DFT results

According to DFT-LDA, Ca/Hf co-substituted wurtzite AlN with cation-site fractions of 8.33% Ca and 8.33% Hf ((0001) layer biaxially strained by +2%, one Al40Ca4Hf4N48 quasirandom cell, no configurational averaging) (remark: the same calculation in r2SCAN+rVV10 missed its lab check) has an ε∞ perpendicular to c of 4.98 and an optical dielectric constant along the c-axis of 5.25.

At the HSE06 hybrid DFT level, hexagonal rhenium diboride (remark: not checked against measurements) shows a ballistic-limit conductance per cross-sectional area, current crossing the (0001) plane of 0.845 ×10¹⁵ S/m², a ballistic-limit conductance per cross-sectional area, current crossing the (10-10) plane of 0.434 ×10¹⁵ S/m², a ballistic-limit conductance per cross-sectional area, current crossing the (11-20) plane of 0.425 ×10¹⁵ S/m², a ballistic-limit conductance per cross-sectional area, current crossing the (10-11) plane of 0.550 ×10¹⁵ S/m² and a ballistic conductance per area, mean over all planes of 0.644 ×10¹⁵ S/m².

At the r²SCAN+rVV10 level, the reaction SiH3Me → SiH2Me* + H* (SiH3Me = methylsilane) on amorphous Al2O3 with 7.2 OH per 100 Å² of surface (supercell area of 1.11 nm²) (remark: this method missed its lab check on barriers; includes a surface proton's move; one patch of a glass that a learned potential made; the slab has a lower form) shows an activation barrier from the adsorbed state of 1.01 eV.

At the r²SCAN+rVV10//rev-vdW-DF2 level, CHOH on O-precovered Mo(110) (10.7 O/nm²) (A = 1.12 nm²) (remark: the same calculation in rev-vdW-DF2 missed its lab check on clean surfaces; an adsorbed state may be short-lived; the layer has a lower arrangement that the search missed) shows a change in adsorbate binding energy from the clean surface (positive = weakened, negative = strengthened) of 0.18 eV.

At the PBE0-D3(BJ)/SMD//B3LYP-D4 level, the wet-etch step in which aqueous OH⁻ cleaves the Ge-H bond of the Ge cluster model GeH(GeH3)2-H (adduct-free direct pathway, 1 M etchant, 4 added explicit waters) (remark: this method missed its lab check) shows a free energy of the pre-reaction complex with respect to the isolated reactants at 25 °C of 28.4 kJ/mol, an intermediate free energy referenced to the free reactants (bond broken, entering group bonded to the centre, 25 °C) of 110.2 kJ/mol, a G(TS2) − G(separated reactants) for H transfer at 25 °C of 113.2 kJ/mol and a free energy of the product complex with respect to the isolated reactants at 25 °C of 24.2 kJ/mol.

At the rev-vdW-DF2 level, cyclo[C(C(C)(CH3))CCC(CH)CHCH] adsorbed on Ru(0001) (remark: this method missed its lab check) shows a formation energy w.r.t. CH4(g) + H2(g) of 9.90 eV.

At the r2SCAN meta-GGA level, C on B's site next to a vacancy of N in BN (F-43m) (in its lowest form at each charge) (remark: the pair may not be bound; not checked against measurements) shows a lowest principal elastic dipole moment at charge +2 and EF = Ev (positive sign: defect expands the lattice) of -1.2 eV, an intermediate principal component of the defect elastic dipole in charge state +2, Fermi energy at the valence-band maximum, positive for a defect that expands the host of 0.3 eV and a highest principal component of the elastic dipole tensor, P_max (charge state +2, Fermi level at the valence band maximum, positive for expansion of the host) of 0.3 eV.

At the transition-state theory on rev-vdW-DF2//r²SCAN+rVV10 level, tetrakis(dimethylamido)hafnium adsorbed on a full inhibitor layer of 3-hexyne (bound by hexyne → C6H9* + ½ H2; 3.4 per nm²) on clean (0001) facet of Co (A = 1.47 nm², P = 10 Pa) (remark: not checked against measurements; with estimated vibrations) shows a log10 of the fractional coverage of physisorbed or chemisorbed intact molecules in equilibrium with the gas at 250 °C, not counting reactions of -9.8.

According to r²SCAN+rVV10, a free-standing (010) film of 8 cation layers cut from polar orthorhombic (Pca21) HfO2 (polar axis c, bare) (remark: not checked against measurements) has an average bond length d_avg in cation layer 1 from the surface (mean of both sides of the slab) of 2.075 angstrom, an average bond length d_avg in cation layer 2 from the surface (mean of both sides of the slab) of 2.127 angstrom, an average bond length d_avg in cation layer 3 from the surface (mean of both sides of the slab) of 2.135 angstrom and an average bond length d_avg in cation layer 4 from the surface (mean of both sides of the slab) of 2.131 angstrom.

At the r²SCAN+rVV10 level, titanium-doped o-Hf0.5Zr0.5O2 (Pbcn), dopant content 6.25% of cation sites (coherent with the (001) plane of the polar phase at -2% biaxial strain, in its own most stable orientation, one SQS supercell (Hf15Zr15Ti2O64)) shows a crystal volume per cation-sublattice site of 35.93 Å^3 and an in-plane film stress, averaged over the two in-plane directions (tensile > 0) of -2.1 GPa.

According to r2SCAN meta-GGA, a stack of Si3N4 on GaN(1-100) (interface (1)) (remark: one small model of the interface; the same calculation in HSE06 missed its lab check) has a height of the GaN valence band maximum above that of amorphous Si3N4 of -0.74 eV and a conduction band edge offset between GaN and amorphous Si3N4 (positive when the GaN edge is lower) of 1.93 eV.

At the transition-state theory on optB88-vdW//r²SCAN+rVV10 level, the reaction RuCpEt(CO)2 → C9H9O2Ru* + H* (by C-H scission; RuCpEt(CO)2 = dicarbonyl(cyclopentadienyl)(ethyl)ruthenium) on clean (110) facet of W (A = 1.13 nm², P = 10 Pa) (remark: r2SCAN+rVV10 missed its lab check on sticking probabilities) shows an Arrhenius activation energy referenced to the adsorbed state at 250 °C of 0.13 eV, a common logarithm of the forward reaction rate coefficient (per second, from the adsorbed state) at 250 °C of 11.8, a log10(k_rev/s⁻¹) at 250 °C of 4.7 and a log10 of the reactive sticking coefficient at 250 °C of 0.0.

According to RPBE//rev-vdW-DF2, CH3CH2CH2C on the Si-terminated (10-12) surface of NbSi2 (remark: the same calculation in rev-vdW-DF2 missed its lab check) has a formation energy w.r.t. CH4(g) + H2(g) of 3.61 eV.

According to r²SCAN+rVV10, polar orthorhombic (Pca21) ZrO2 with Y on 6.25% of the cation sites and Nb on 6.25% of the cation sites (Zr28Y2Nb2O64 SQS (one configuration), (001) film strained biaxially by 0%, collective polarization reversal with role reversal of polar and spacer layers) has a transition-state cell volume normalised by the number of cation sites of 34.13 Å^3 and a calculated electronic band gap (at the transition state) of 3.69 eV.

At the LAK level, interstitial H in a stack of monoclinic HfO2(010) between W(110) electrodes (3.8 Å inside the electrode from interface 1, 9.4×10¹³ per cm²) (remark: one site in one model; only its sign was checked against measurements) shows a change in electron barrier height, ΔΦB,n (positive = higher EWF) of -0.02 eV.

At the HSE06 on r²SCAN geometries level, Ga-site Sn at an a+c mixed threading dislocation (TMD) in GaN (gallium nitride) (P63mc) (1/3⟨11-23⟩(1-100) slip system, dislocation line along [0001], lowest-energy core configuration found, 1 defect per 10.4 Å of dislocation length) (remark: the same calculation in r2SCAN missed its lab check in Si; may not be converged with the cell's size; the clean core glided as it trapped holes) shows a segregation energy to the dislocation with EF at VBM + 1 eV, sign chosen so that positive means attraction of 0.90 eV and a segregation energy to the dislocation with EF at VBM + 2.79 eV, sign chosen so that positive means attraction of 2.25 eV.

According to ωB97M-V/SMD//B3LYP-D4 with 12 explicit outer waters, the complexation equilibrium Au(H2O)2⁺ + C2H8N2 = Au(C2H9N2)(OH)⁺ + H2O in aqueous medium (ligand, in any protonation state: ethylenediamine) (remark: this method missed its lab check; the method's mean absolute error on like measurements is 1.8 log units; a structure keeps a stray imaginary mode) has a log10 of the complex formation constant at 25 °C of 16.0 and a standard-state reaction Gibbs free energy (25 °C) of -91.6 kJ/mol.

At the DD-RSH-CAM level, sodium incorporated on the silicon sublattice in sinoite (disilicon dinitride oxide) shows a zero-phonon line energy E_ZPL for capture of an electron by the defect with charge -2 of 4.02 eV, a Franck-Condon shift dFC for capture of an electron by a center of charge -2 of 1.19 eV, a mean phonon energy ħω for electron capture at q = -2 of 102 meV, a HR factor S, lower limit (e⁻ capture, charge state -2) of 11.7, a classical ΔEb for nonradiative electron capture at charge -2 of 1.68 eV and a PL peak position for radiative electron capture by the -2 charge state of 2.83 eV.

At the transition-state theory on rev-vdW-DF2//r²SCAN+rVV10 (no better than guessing on published processes) level, the initial uptake of tricarbonyl(trimethylenemethane)ruthenium after the inhibitor acetic acid (100 Pa; a layer with a one-molecule gap in each cell wherever it stays) on TiN(111) with a full O layer on the sites of the next N layer and one third of the O terminated by H, versus amorphous SiO2 (4.1 OH/nm²) (precursor gas at 10 Pa) (remark: this method missed its lab check on sticking probabilities; first steps on ideal surfaces, not a film's selectivity; one patch of a glass that a learned potential made; the limits are for a further step that takes 1 s or no time; the reference surface relaxed to a lower form; the slab has a lower form; this approach missed its lab check on selectivity; uptake on oxidised TiN is rough) shows a lower bound of log10 of the oxidized-TiN-to-SiO2 uptake-rate ratio at 150 °C of -1.3 and an upper limit of the base-10 logarithm of the uptake rate on oxidised TiN relative to SiO2 at 150 °C of 0.1.

According to optB88-vdW//r²SCAN+rVV10, tetrakis(dimethylamido)hafnium adsorbed on a full inhibitor layer of hexafluoroacetylacetone (enol) (bound by Hhfac → C5HO2F6* + ½ H2; 2.7 per nm²) on clean (111) facet of Cu (supercell area of 1.48 nm²) (remark: not checked against measurements) has a molecular ΔE_ads (negative for binding) of -0.83 eV.

At the HSE06 on r²SCAN geometries level, a Zn atom (neighbours O at 1.83, 1.93 and 2.02 Å; nearest metal Zn at 2.80 Å; 3.68 Å from the defect) at an O vacancy holding one H (charge 0; as H on metal; the missing O was bonded to 4 Zn; nearest metals Zn at 1.7 Å, Zn at 2.1 Å, Zn at 2.2 Å, Zn at 2.7 Å and Ga at 3.2 Å) in non-crystalline Ga-Zn oxide of metal composition Ga:Zn = 1:5 (remark: not checked against measurements; a learned potential made the glass; it may ionize in a larger cell; the isotropic part lacks core polarization; this form is never the stable one in HSE06) shows an isotropic value of the ⁶⁷Zn hyperfine A tensor of 27.2 MHz, a smallest-magnitude principal value of the ⁶⁷Zn hyperfine tensor of 26.7 MHz, a ⁶⁷Zn hyperfine tensor eigenvalue of second-largest magnitude of 26.7 MHz and a ⁶⁷Zn hyperfine tensor eigenvalue of greatest magnitude of 28.3 MHz.

At the DFT (PBEsol) level, a lone Rh adatom on Rh(111) capped with one pseudomorphic Cu monolayer (remark: not checked against measurements; the added element's arrangement is assumed) shows an activation energy for adatom hopping along the easiest direction of 0.107 eV and an energy barrier for the exchange mechanism with a surface atom of 0.120 eV.

According to r²SCAN with HSE06 band edges, iridium incorporated on the silicon sublattice in beta-silicon nitride (chemical potentials referenced to the elemental phases) (remark: not checked against measurements) has a formation energy (EF = Eg/2) of 7.94 eV and a q minimizing the formation energy E_f(q) at EF = Eg/2 above the VBM of 0.00 e.

According to rev-vdW-DF2 on r²SCAN+rVV10 geometries, one CH4 molecule in a-C:H (36 at.% H, C96H54) (energetically preferred site in one glass model, centered 2.25 Å from the nearest atom of the unperturbed network, closest approach H–H at 1.80 Å) (remark: not checked against measurements; the glass is a bond-switching model) has a binding energy of the dissolved species in the host (free gas as zero, negative if bound) of 0.12 eV.

According to r2SCAN meta-GGA, Sr on C's site in C (Fd-3m) (remark: this charge state isn't settled) has a d_min(Sr–C), q = -1 of 1.96 angstrom, a magnitude of the Sr displacement from its lattice site for defect charge -1 of 0.28 angstrom, a d_min(Sr–C), q = -2 of 2.00 angstrom and a magnitude of the Sr displacement from its lattice site for defect charge -2 of 0.09 angstrom.

At the ωB97M-V//ωB97X-D3(BJ) level, gaseous Rh(hfac)(cod) (name: (1,5-cyclooctadiene)(hexafluoroacetylacetonato)rhodium) shows a change in cation energy upon geometry optimization from the neutral structure of -0.27 eV and an anion relaxation energy (E_relaxed − E_neutral geometry) of -0.37 eV.

At the r2SCAN meta-GGA level, RuAl (CsCl prototype), Σ3 (112)[1-10] symmetric tilt grain boundary, Ru on Al site (one antisite per 0.87 nm² of boundary area) (remark: not checked against measurements; the host has moments that may be an artifact) shows a min E_seg vs. substitutional solute in bulk RuAl (E_seg < 0: segregation favored) of -0.98 eV.

According to RPBE on rescaled r²SCAN geometries, a self-supporting film (orientation (111), thickness 0.48 nm) of Au (gold) (Fm-3m) (2 monolayers, 300 K, transport along [1-21]) (remark: not checked against measurements) has a width-normalised Sharvin conductance GSh/W of 5.54 G₀/nm, a ballistic conductance per unit cross-sectional area of 0.885 ×10¹⁵ S/m², a bulk-normalized ballistic conductance per area of 1.06 and an electrical conductivity normalized to the bulk value for the same constant relaxation time of 1.05.

At the r²SCAN+rVV10 level, a surface O atom (bonded to 2 H and Zr; donating an H bond to N; 0.7 Å above the adsorbate-free surface's top heavy atom) beside reacted benzotriazole (split into C6H4N3 (on Zr) and H (on O)) on hydroxyl-covered monoclinic ZrO2(-111) with a bridging OH density of 4.5 × 10¹⁴ cm⁻² (at a coverage of 0.75/nm²) (remark: other products may be lower) shows a shortest O–H bond length of 0.97 angstrom, a max. O-H bond distance of 1.01 angstrom, an interatomic distance between bonded O and Zr atoms of 2.30 angstrom and a length of the hydrogen bond donated to nitrogen, measured between H and the acceptor of 1.67 angstrom.

At the rev-vdW-DF2 level, an ordered monolayer of the phosphonic acid C12H11O3P (R-PO(OH)2 → RPO3H* + ½ H2, R = biphenyl-4-yl) on bare TiN(100) (remark: not checked against measurements; a small difference, which magnifies errors) shows a reaction energy per additional molecule as coverage goes from 3.20 to 3.74 nm⁻² (negative if favourable) of -4.7 eV and a reaction energy per additional molecule as coverage goes from 3.74 to 4.48 nm⁻² (negative if favourable) of -2.8 eV.

At the r²SCAN + dilute-defect thermodynamics level, RuSi (ruthenium monosilicide) (Pm-3m) (Si-rich by 0.2 at.%) (remark: this method missed its lab check on diffusion in compounds; may depend on the cell's size) shows an Arrhenius activation energy of Si antisite-vacancy pair diffusion at 300 °C, including defect formation and migration of 4.28 eV.

At the rev-vdW-DF2 level, Al(N(CH3)2)(acac) adsorbed on Al/Ni-terminated NiAl(110) (acac: acetylacetonate) shows a length of the Al–N bond in the adsorbed state of 1.93 angstrom and a length of the C–N bond in the adsorbed state of 1.48 angstrom.